amorphous HfO$_{2}$ with 6.7 OH/nm², reaction C4H9S* + H2O → BuSH + OH* at a full inhibitor layer of butanethiol (bound by BuSH + OH* → C4H9S* + H2O; 3.3 per nm²), 1.19 nm² cell, gas at 10 Pa by transition-state theory on rev-vdW-DF2//r²SCAN+rVV10 (remark: r2SCAN+rVV10 missed its lab check on layers' densities and losses; an upper limit; from a constrained structure, not a true saddle; one patch of a glass that a learned potential made; with estimated vibrations) → log₁₀ of the net reaction rate per surface site (s⁻¹) at 150 °C, side reactions ignored -1.5, log₁₀ of the net reaction rate per surface site (s⁻¹) at 250 °C, side reactions ignored -0.6, log₁₀ of the net reaction rate per surface site (s⁻¹) at 350 °C, side reactions ignored 0.1, log₁₀ of the net reaction rate per surface site (s⁻¹) at 450 °C, side reactions ignored 0.5
reaction cyclo[CH(SiI3)CHCHCHCH]* → cyclo[CH(SiI2)CHCHCHCH]* + I* on Si-terminated TiSi(210) (axes b < c < a) by harmonic transition-state theory on rev-vdW-DF2 (remark: this method missed its lab check on barriers; the saddle is mainly another motion than the bond's breaking) → 200 °C forward rate constant, log10(k/s⁻¹) 10.7, 300 °C forward rate constant, log10(k/s⁻¹) 10.8, 400 °C forward rate constant, log10(k/s⁻¹) 10.9, log10 of the reverse rate constant in s⁻¹ at 300 °C, per site at unit coverages -0.3, log10 of the fraction of gas-phase collisions with the surface that lead to reaction at 300 °C 0.0
SiMe2Cl2 adsorbed on bare Ge(100), with buckled dimers (p(2×2)), coverage 0.78 per nm², intact by r²SCAN+rVV10 (remark: at best metastable, as a reacted form is lower in r2SCAN+rVV10) → Q$_{Bader}$(adsorbate), net 0.01 e, change in vacuum level on adsorption -0.26 eV
Si(111) surface with each topmost Si atom bonded to one Br atom, etch step (*Si)3SiBr + HF(g) → (*Si)3SiF + HBr(g) (HF replacing Br), 1.15 nm² cell by HSE06-D3(BJ)//r²SCAN+rVV10 with a ωB97M-V cluster correction (remark: r2SCAN+rVV10 missed its lab check on barriers; a higher saddle may lie on the way) → activation barrier relative to the adsorbed reactants 1.89 eV, energy of the transition state with respect to the infinitely separated reactants 1.72 eV, backward barrier from the surface-bound products 2.07 eV
aluminum (Al) (#225), close-packed B-type step (triangular microfacet) on the (111) surface, unreconstructed, one layer high, from the vicinal (553) surface with terraces 10.7 Å wide by r²SCAN+rVV10 on rescaled PBEsol geometries (remark: this method missed its lab check) → step energy per repeat unit along the edge 275 meV, ledge energy per unit length 97.7 meV/Å
monoclinic zirconia (#14), Sb-for-Zr substitution, charge +1, no free-carrier scattering, 1e20 defects/cm³, axes a < b < c by HSE06 (partly with r²SCAN force constants) + T-matrix and Boltzmann transport (remark: the same calculation in r2SCAN missed its lab check on dopants that give free carriers; the defect's scattering is probably a little low; the host's anharmonic force constants fit less well than usual) → a-axis phonon thermal conductivity at 300 K 8.84 W m-1 K-1, phonon thermal conductivity in the b direction at 300 K 10.7 W m-1 K-1, lattice thermal conductivity κ$_{L}$ along c* at 300 K 8.02 W m-1 K-1
amorphous Al$_{2}$O$_{3}$ with 7.2 OH/nm², reaction O-H* + WCl5 → O-WCl4* + HCl, 1.11 nm² cell, gas at 10 Pa by transition-state theory on r²SCAN+rVV10 (remark: this method missed its lab check on sticking probabilities; a lower path may exist; one patch of a glass that a learned potential made; the slab has a lower form; with estimated vibrations) → log10 of the backward rate constant (s⁻¹) at 250 °C 5.8, lg of the reactive collision probability at the surface at 250 °C 0.0
ZnInGaO4 (R3m), Li on In's site, ordered model, charge -2, no free-carrier scattering, 1e20 defects/cm³, 300 K, relaxation-time approximation by r²SCAN + T-matrix and Boltzmann transport (remark: this method missed its lab check on dopants that give free carriers; the defect's scattering is probably a little low; the real, disordered material conducts heat much less well; rough, as an atom is too loosely held to be harmonic) → upper cutoff frequency for 50% of the cumulative phonon thermal conductivity 1.4 THz, phonon mean free path at 50% cumulative thermal conductivity 230 nm
adsorbed SiH$_{2}$I$_{2}$ on Si–Ti-terminated C54-TiSi$_{2}$(131) (lattice constants ordered a < b < c) by rev-vdW-DF2 (remark: this method missed its lab check on binding energies; an adsorbate has partly split; some starts fell apart, so it may be short-lived) → Gibbs adsorption energy within the harmonic approximation at 200 °C and 10 Pa -0.99 eV, Gibbs adsorption energy within the harmonic approximation at 300 °C and 10 Pa -0.72 eV, Gibbs adsorption energy within the harmonic approximation at 400 °C and 10 Pa -0.46 eV
Rh(PF$_{3}$) adsorbed on the Al/Rh termination of RhAl(110) by rev-vdW-DF2 → adsorbate net charge from Bader charge analysis -0.96 e, ΔWF on adsorption, 1.01 nm² per adsorbate 0.25 eV, upper end of the adsorbate's harmonic vibrational spectrum 797 cm-1
tetragonal (P4mm) PbTiO$_{3}$(001) sandwiched between short-circuited Pt(001) electrodes, 17 cation planes thick, ending in PbO, fcc Pt strained to fit the film, abrupt single-domain model, with Sr in place of all the outermost cations at its top interface, polarized toward the top interface, at the interface that the polarization points toward by r²SCAN+rVV10 (remark: not checked against measurements) → film–electrode spacing, measured from the outermost cations to the first electrode plane 2.89 angstrom, vertical buckling in the electrode's terminating layer at the interface 0.13 angstrom, total Bader charge in the interface-side half of the electrode slab -2.77 e/nm², mean Bader charge on the outermost oxygen atoms of the film -1.24 e, largest outward offset of the film's O from its terminal cation layer -0.26 angstrom
an isolated pair of neutral Kr and Ru atoms, lowest electronic state found, relative to the separate atoms by scalar-relativistic MP2 (remark: not checked against measurements; less sure, as one determinant describes the pair poorly) → potential energy of interaction with the atoms 2.2 Å apart 0.973 eV
cubic BAs (F-43m), Sb on B's site, charge +2 by HSE06 (partly with r²SCAN force constants) + T-matrix (remark: not checked against measurements; from a small supercell, whose images affect the defect strongly) → phonon-scattering resonance frequency f$_{res}$ 3.1 THz
H-covered Si(001)-2×1, strained by −1.5% in its plane, neutral As atom on Si's site, 2.29 nm² cell by HSE06-D3(BJ)//r²SCAN+rVV10 (remark: r2SCAN+rVV10 missed its lab check; its electronic state is in doubt) → ΔE$_{seg}$ (L9 → L6), <0 favourable 0.02 eV, segregation energy from the ninth atomic layer to the top atomic layer, with that site's H gone to the gas as ½ H2 (negative if favourable) -0.92 eV
breakdown of Mo(CO)6 already adsorbed on molybdenum (110) into Mo(CO)5* and CO* by RPBE//rev-vdW-DF2 (remark: the top lies below the separated reactants or products) → activation energy from the adsorbed reactant -0.08 eV, TS energy vs. gas-phase reactant -2.14 eV
aniline adsorbed on fluorinated β-Ga2O3(010), with 2.9 terminal F and 8.7 bridging F per nm², coverage 0.73 per nm², intact by ωB97M-V//r²SCAN+rVV10 (remark: not checked against measurements; the surface is metastable, as it has a lower form; a bond of the surface opens) → adsorption energy (negative if bound) -2.28 eV
6-atom Mo cluster on bare Si0.5Ge0.5(100), with buckled dimers (p(2×2)), lowest flat-lying form by r²SCAN+rVV10 (remark: the flat form isn't level) → shortest Mo-Mo internuclear distance in the cluster 2.29 angstrom, minimum distance to surface Si atoms 2.47 angstrom, Bader charge transfer from the cluster to the support (positive when the cluster loses electrons) 1.38 e, net spin magnetisation of the cluster by Hirshfeld partitioning 1.5 μB, adhesion energy of the cluster to the support, without cluster relaxation energy (positive = attractive) 12.66 eV
aqueous oxidation of the Si-Si bond of SiH(OSiH3)2-SiH3 (a cluster model of silicon's native oxide) by H2O2, 3 further explicit waters, etchant at 1 mol/L, multistep oxidation by ωB97M-V/C-PCM//B3LYP-D4 (remark: this method missed its lab check) → ΔG of the reactant complex vs. separated reactants (25 °C) 36.4 kJ mol⁻¹, free energy of the adduct intermediate relative to the isolated reactants at 25 °C 75.9 kJ mol⁻¹, Gibbs free energy of TS2 (Si–O formation, Si–Si and O–O cleavage, H transfer) relative to the separated reactants at 25 °C 110.1 kJ mol⁻¹, ΔG of the product complex vs. separated reactants (25 °C) -519.8 kJ mol⁻¹
near-interface Si dangling bond with two C and one N back-bonds at nitrided SiO$_{2}$ on 4H-SiC(11$\bar{2}$0), 0.6 Å into the 4H-SiC from interface 2, total charge 0, reaction: Si-H + H2O → Si-OH + H2 by HISS (remark: one path at one site in one model; an end point may not be fully relaxed; not checked against measurements) → E$_{IS}$ − [E(neutral passivated site) + E(H$_{2}$O, gas)] 1.27 eV, E(TS) w.r.t. isolated passivated site (q = 0) + gas-phase H$_{2}$O 1.99 eV, energy of the final state with respect to the neutral passivated site alone and a free H$_{2}$O molecule -0.64 eV
a free-standing (11-20) film of 10 cation layers cut from wurtzite (P63mc) ZnO, in-plane lattice relaxed, with areas as cut, bare by r²SCAN+rVV10 (remark: not checked against measurements) → effective coordination number (ECoN) of cation layer 1, counted from the surface (average of the two surfaces) 3.0, effective coordination number (ECoN) of cation layer 2, counted from the surface (average of the two surfaces) 4.0, effective coordination number (ECoN) of cation layer 3, counted from the surface (average of the two surfaces) 4.0, effective coordination number (ECoN) of cation layer 4, counted from the surface (average of the two surfaces) 4.0, effective coordination number (ECoN) of cation layer 5, counted from the surface (average of the two surfaces) 4.0
O vacancy filled by one H in amorphous In-Ga-Zn oxide, In:Ga:Zn atomic ratio 5:1:6, charge +1, with H bonded to Zn at 1.64 Å, In at 1.93 Å, and 2.60 Å from the nearest O by r2SCAN (remark: a learned potential made the glass; this method's wavenumbers just missed their lab check) → ω$_{max}$ of H (harmonic) 1617 cm-1, Q$_{B}$(H) -0.46 e
a 3-atom W cluster on TiN(111), with a full layer of O in the places of the next N, unreacted with the surface by RPBE (remark: the same calculation in r2SCAN+rVV10 missed its lab check; rests on an intact structure that is metastable against reacting with the surface; an idealized termination) → energy of the heaped or upright form less the flat-lying form 0.29 eV
scission of surface-bound RhCl(CO)$_{2}$ into surface-bound RhCl(CO) and CO on Rh(111) predosed with H to 11.9 atoms/nm², 1.01 nm² cell by harmonic transition-state theory on rev-vdW-DF2 (remark: this method missed its lab check on clean surfaces' barriers; may be too fast, as any rise to the separated fragments isn't counted) → 200 °C forward rate constant, log10(k/s⁻¹) 11.1, 300 °C forward rate constant, log10(k/s⁻¹) 11.4, 400 °C forward rate constant, log10(k/s⁻¹) 11.6, base-10 logarithm of the reaction probability per incident gas molecule at 300 °C, if not blocked by the layer 0.0
wurtzite AlN co-doped with Mg (8.33% of cation sites) and Si (8.33% of cation sites), stress-free, one quasi-random Al40Mg4Si4N48 cell, single domain by r²SCAN+rVV10 (remark: not checked against measurements) → elastic stiffness constant C$_{11}$ 391 GPa, elastic stiffness constant C$_{12}$ 136 GPa, elastic stiffness constant C$_{13}$ 106 GPa, elastic stiffness constant C$_{33}$ 363 GPa, elastic stiffness constant C$_{44}$ 117 GPa
the aqueous cleavage of the Si-O bond of Si(OSiH3)(OH)2-OSiH3 (a cluster model of SiO2) by water (helped by H2PO4⁻), 3 further explicit waters, etchant at 1 mol/L, associative path by ωB97M-V/C-PCM//B3LYP-D4 (remark: this method missed its lab check; the change with temperature is unreliable) → common logarithm of the transition-state theory (TST) rate per bond per second in 1 molar etchant at 80 °C 2.5, common logarithm of the transition-state theory (TST) rate per bond per second in 1 molar etchant at 160 °C 2.5
c-indium oxide, pair made of a Ti-for-In substitution and an O interstitial, charge 0, spin 1/2, on the In site with 6 O at a mean 2.19 Å, about C1 symmetry, nucleus: Ti with 7 O at 1.85 to 2.23 Å, part of the defect, 1.85 Å from the atom with the most spin by DD-PBE0 on HSE06 geometries (remark: transition-metal guests' couplings missed their lab check; this charge is never the stable one; much of the isotropic part may be the PAW potential's error; the orbital term is left out, and may be large) → ⁴⁷Ti Fermi contact term a$_{iso}$ 3.95 MHz
electron-induced dipolar dissociation of gaseous ZnCl$_{2}$(AsH$_{3}$) into Cl⁻ and ZnCl(AsH$_{3}$)⁺ by B2GP-PLYP-D3(BJ)//ωB97X-D3(BJ) (remark: not checked against measurements) → E$_{th}$ (thermochemical, 0 K) 7.16 eV
breakdown of CH$_{3}$N(CH)CH$_{2}$ already adsorbed on copper (111) into CH$_{3}$NCH* and CH$_{2}$* by rev-vdW-DF2 (remark: not checked against measurements) → Δ$_{r}$E for separately adsorbed species 0.54 eV
amorphous In-Ga-Zn oxide (In:Ga:Zn = 1:3:6), Ga atom (neighbours O at 1.80, 1.83 and 1.85 Å; H at 1.66 Å; nearest metal Zn at 3.09 Å; 1.66 Å from the defect) at an O vacancy holding two H (charge 0; as two H on metals; the missing O was bonded to 1 In, 1 Ga and 2 Zn; nearest metals Ga at 1.8 Å, Zn at 1.8 Å, Zn at 2.5 Å, In at 2.9 Å and Zn at 3.5 Å) by r²SCAN ΔSCF (remark: not checked against measurements; a learned potential made the glass; includes a lasting rearrangement of the glass) → Ga 2p core-level binding energy shift relative to the Ga average in the defect-free film 0.02 eV
gas-phase reaction GaBr3(py) → GaBr3 + pyridine, py: pyridine by r²SCAN-D4//PBE0-D3(BJ) (remark: this method missed its lab check) → BDE_298 134.6 kJ mol⁻¹
gaseous AlMe2(StBu) by PBE0-D3(BJ) → permanent electric dipole moment 1.72 D, orbital energy of the HOMO -6.83 eV, computed E$_{gap}$ (HOMO-LUMO) 6.38 eV, ZPE correction to the electronic energy 512.3 kJ mol⁻¹, S⦵(298 K) 469 J/(mol K), harmonic ν̃ of the most intense IR band 744 cm-1
gaseous Cu2(C10H21N2O)2 (C10H21N2O has SMILES CC(C)N=C([N-]C(C)C)OC(C)C), from the crystal with space group P21/c, 4 formula units per primitive cell, an ordered model of a disordered crystal by rev-vdW-DF2 → permanent electric dipole moment (μ) 1.44 D, mean Cu-N bond length 1.870 angstrom, mean bridged Cu-Cu distance 2.436 Å